Simulation summary

Compound & Case & Theory & Remark & Transition level above valence band of Si0.75Ge0.25 (+1/0) [eV] & Transition level below conduction band of Si0.75Ge0.25 (+1/0) [eV] & Transition level above valence band of amorphous SiO2 (+1/0) [eV] & Transition level below conduction band of amorphous SiO2 (+1/0) [eV] \\
\hline
SiO2 on Si0.75Ge0.25(110) strained to Si & Si dangling bond (backed by three Si, a centre of the Pb family) near the interface, 0.8 Å into the Si0.75Ge0.25 from interface 2 & HSE06 & one site in one model; one charge is only metastable; this method failed its lab check on Si and SiC & -0.04 & 0.94 & 3.83 & 3.65 \\